LuAgSe₂ [P4̄2₁m]
functional: DFT (PBEsol)
energy of formation: -1.2 eV per atom

Li₂InBS₄ [Fmm2]
functional: r2SCAN0
calculated band gap: 3.8 eV

CdPb₄Se₅ [I4/mmm], +2% (110) biaxial strain, out-of-plane dimension fixed
functional: hybrid DFT (HSE06)
calculated smallest direct gap: 1.211 eV
hole mass (harmonic mean over directions): 0.222 m_e
energy relative to the unstrained cell: 7.325 meV/atom
mean in-plane stress, positive in tension: 1.859 GPa

Ni₂AgS₄ [P2/m]
functional: DFT (LDA)
density of states within about 0.4 eV of the Fermi level: 0.449 states/eV per atom

Pb₂Mg₂SSe₃ [P4mm]
functional: DFT (r2SCAN)
volume: 25 Å³ per atom

V₆GaFe [Pm3̄]
functional: SCAN
density of states within about 0.2 eV of the Fermi level: 0.835 states/eV per atom

SrTiF₆ [R3̄m]
functional: hybrid DFT (HSE06)
calculated band gap: 6.5 eV

NaAu3ZrSe2S2 [Cmm2], on the lattice of NaAg3ZrSe2S2
functional: hybrid DFT (HSE06)
reflectance at 589 nm: 22.25 %
refractive index at 589 nm: 2.772
extinction coefficient at 589 nm: 0.185
refractive index at 193 nm: 1.942
extinction coefficient at 193 nm: 1.158

ilmenite LiNbO₃
functional: MACE-MPA-0 (machine-learned potential)
bulk modulus: 75 GPa
measured: LiNbO3 (R3c): bulk modulus = 115.4 GPa (single crystal, 298 K, constant E, Reuss value from measured single-crystal elastic constants)

Sr₂PbB₃P₃O₁₅ [C2]
functional: DFT (PBEsol)
calculated band gap: 4.9 eV

ordered Cd₀.₈Zn₀.₂Se [I4̄], (001) in-plane biaxial strain of -3.6%
functional: SCAN0
calculated band gap: 2.4 eV

NdCN₂F [Cmcm]
functional: SevenNet-0 (machine-learned potential)
lowest optical phonon at the zone centre (negative if imaginary): 84.95 cm⁻¹

CClN [Pmmn], constrained to the CBrN lattice
functional: HLE17
mean electron mass: 1.15 electron masses

ordered Zr₀.₇₅Ti₀.₂₅S₂ [R3̄m], under an applied pressure of 4 GPa
functional: DFT (r2SCAN)
calculated smallest direct gap: 0.321 eV

NiIrGe₂ [P2₁/c], -2.25% (001) biaxial strain, out-of-plane dimension fixed
functional: PET-OMat-S (machine-learned potential)
energy relative to the unstrained cell: 16.26 meV/atom
mean in-plane stress, positive in tension: -8.319 GPa

BAl3As2P2 [Pm]
functional: DFT (PBEsol)
remark: without LO-TO splitting
top optical phonon: 650 cm⁻¹